DFT results

- AlCu₂Co, (112̄0)-cut slab, about 8 Å thick, with Ti for the outermost Al: PBEsol ⟨dNN⟩ 2.341 angstrom, thickness d from the bottommost to the topmost atom 7.035 angstrom, nearest-neighbor distance between a substituted site and the rest of the film 2.094 angstrom
- Ta2PtAl3 [R-3m], neutral Pt-on-Ta antisite, 24-atom cell, from the pure elements: r²SCAN+D3(BJ)-ATM formation energy 0.7 eV
- Al₅Pd₂Zr [#139], (100) surface, 6.1 Å film: optB88-vdW (remark: doubtful: it includes the strain energy of another functional's geometry) surface formation energy 1.7 J/m²
- Ti2AgAl3 [P3m1]: PBEsol density of states within about 0.4 eV of the Fermi energy 0.706 states/eV per atom
- Sr3Rh2Cu [R-3c], neutral Rh vacancy, 24-atom cell, from the pure elements: r²SCAN formation energy 0.7 eV
- RbF2 [I4/mmm], Cl substituting for F, 1 in 16: HSE06 density of states within about 0.4 eV of the Fermi energy 0.763 states/eV per atom
- ordered GaSe₀.₅S₀.₅, atomically thin sheet: r²SCAN conduction band minimum below the vacuum level 3.5 eV
- Y5S6 [C2/m]: LAK computed band gap 0.0 eV
- Mo5B2P [Fmmm], S substituting for P, 1 in 4: MACE-MPA-0 (machine-learned potential) substitution energy 1.3 eV
- ordered Sn₀.₂₅Si₀.₂₅Ge₀.₅ [#156]: r²SCAN density of states within about 0.4 eV of the Fermi energy 0.158 states/eV per atom
- Hf2CN [Pmm2], O substituting for N (site 3 of 4), 1 in 8: r²SCAN density of states within about 0.4 eV of the Fermi energy 0.194 states/eV per atom
- PtRu₄ [#194]: LDA density of states within about 0.4 eV of the Fermi energy 0.946 states/eV per atom
- AuSbS₂ [#2], neutral antimony monovacancy, 32-atom cell, from the pure elements: r²SCAN+D3(BJ) formation energy 2.2 eV
- Cu₂Ag₃ [#129], (101) surface, 5.6 Å film: MACE-MPA-0 (machine-learned potential) surface formation energy 0.9 J/m²
- Cs2BiCl5 [I4mm], neutral Cs vacancy, 32-atom cell: r²SCAN mean outward relaxation of the nearest neighbours around the defect 0.106 angstrom, maximum host-atom displacement Δr_max 0.158 angstrom
- PtPdTe2Se2 [P21/c], (010) surface, 6.5 Å film: TASK ionization potential (IP) 5.2 eV
- Zn₇Pd₂Sc₃ [#12], neutral scandium monovacancy (15-fold site), 36-atom cell, from the pure elements: r²SCAN formation energy 1.6 eV
- Ti₂Cd₂Tl₃CsO₈ [#81]: LDA (remark: doubtful: it includes the strain energy of another functional's geometry) formation energy from the elements -1.9 eV per atom
- Ni₁₃V₂ [#2], (100) surface, 8.5 Å film: optPBE-vdW (remark: doubtful: it includes the strain energy of another functional's geometry) surface formation energy 2.5 J/m²
- Al₆Ga₃Ag₂ [#166], mercury on the gallium site (site 1 of 2), 1 in 12: PBEsol density of states within about 0.4 eV of the Fermi energy 0.354 states/eV per atom
- ZnSrSi [#194]: r²SCAN formation energy from the elements -0.5 eV per atom
- CrInS₃ [#36]: LDA (remark: doubtful: it includes the strain energy of another functional's geometry) formation energy from the elements -0.7 eV per atom
- Cs2RbAlCl6 [Fm-3m], Ba substituting for Rb, 1 in 4: PBEsol substitution energy 0.8 eV
- Sc₂Y₃ [#15], (001) surface, 12.4 Å film: HISS density of states within about 0.2 eV of the Fermi energy 1.432 states/eV per atom